Calculated properties

[r2SCAN] Nb2 Si6 V1 in C222, No. 21: n(Nb 4d) per atom summed over filled states = 4.7, occupied Nb 4d band center relative to the Fermi level = -2.97 eV, n(V 3d) per atom summed over filled states = 4.1, occupied V 3d band center relative to the Fermi level = -1.97 eV, n(Si 3p) per atom summed over filled states = 2.7, occupied Si 3p band center relative to the Fermi level = -4.38 eV
[r2SCAN] BaLaF5 in C2/c: n(Ba 5p) per atom summed over filled states = 5.9, barium 5p band centre (filled states only, valence band top at zero) = -8.30 eV, n(La 5d) per atom summed over filled states = 0.9, lanthanum 5d band centre (filled states only, valence band top at zero) = -1.73 eV, n(La 4f) per atom summed over filled states = 0.2, lanthanum 4f band centre (filled states only, valence band top at zero) = -0.97 eV
[r2SCAN+U] Cr1 Fe1 Mg1 O4 in Imma, No. 74: hole effective mass along [001] = 1.8 m0, m_h* (∥ b) = 2.0 m0, m_h* (∥ a) = 2.1 m0
[r2SCAN+U shifted to the HSE06 gap] Cs2 F6 Ni1 in Fm-3m, No. 225: n(0) = 1.58, high-frequency dielectric constant = 2.49, optical constant n at 589 nm = 1.61, Abbe number V_d = 29, threshold energy for direct absorption of 1 per micrometer = 4.79 eV, calculated absorption onset energy minus bandgap = 0.18 eV
[r2SCAN+rVV10] C4H4Li2O6 in P21/c, No. 14: E(VB) − E(VB−1) = 0.00 eV
[HSE06] Co1 Li1 O8 Se2 in C2/m, No. 12: calculated VBM–CBM gap = 2.53 eV
[r2SCAN] Ga5 Y2 Zn1 in I4mm, No. 107: R at λ = 450 nm = 72 %, R at λ = 550 nm = 72 %, R at λ = 633 nm = 72 %, R at λ = 650 nm = 72 %
[r2SCAN+U] Cl6 Li2 Na1 U1 in R3, No. 146: V/N = 23.9 Å^3/atom
[r2SCAN] Au2 Sr2 Zn3 in C2/m, No. 12: hyperbolic bandwidth = 0.00 eV, absorptive part ε_2 of the interband dielectric function averaged from 800 to 2500 nm = 39
[r2SCAN] Pt1 Sc2 Sn2 in C2/m, No. 12: absorptive part ε_2 of the interband dielectric function averaged from 800 to 2500 nm = 29
[r2SCAN] Ag5 Ga2 Sr1 in Immm, No. 71: real relative permittivity (n² − k²) at 633 nm = -15, imaginary part of the dielectric function at 633 nm = 13
[r2SCAN+U+rVV10] Br6 Li1 Mn2 Rb1 in C2/c, No. 15: avg. Bader charge (Rb) = 0.85 e, avg. Bader charge (Li) = 0.90 e, avg. Bader charge (Mn) = 1.33 e, avg. Bader charge (Br) = -0.73 e
[r2SCAN] In1 La2 Zn1 in Fm-3m, No. 225 (remark: metallic, and in good metals electrons carry most of the heat): bulk-to-shear modulus ratio = 2.40, speed of sound (longitudinal) = 3.41 km/s, shear sound velocity = 1.76 km/s, average elastic wave velocity v_m = 1.97 km/s, Θ_D = 191 K, glass limit of κ_lat = 0.41 W/(m K)
[r2SCAN] As2 Pt1 Sc6 in P-62m, No. 189: σ_abs/V for a small spherical nanoparticle in water at λ = 400–700 nm = 19 μm²/μm³, σ_abs/V for a small spherical nanoparticle in water at λ = 700–1350 nm = 5.2 μm²/μm³
[r2SCAN] Ga5 Ta6 in P63/mmc, No. 194: interband imaginary permittivity ε″ at 0.5 eV = 45, interband imaginary permittivity ε″ at 0.75 eV = 36, interband imaginary permittivity ε″ at 1 eV = 35, interband imaginary permittivity ε″ at 1.25 eV = 31, interband imaginary permittivity ε″ at 1.5 eV = 27, interband imaginary permittivity ε″ at 2 eV = 22
[r2SCAN+rVV10 shifted to the HSE06 gap] Hg3Nb2(SO4)F10 in Fdd2: n(0) = 1.92, high-frequency dielectric constant = 3.67, optical constant n at 589 nm = 2.02, zero-frequency electronic birefringence Δn(0) = 0.221, double refraction for 589 nm light = 0.317, Abbe number V_d = 10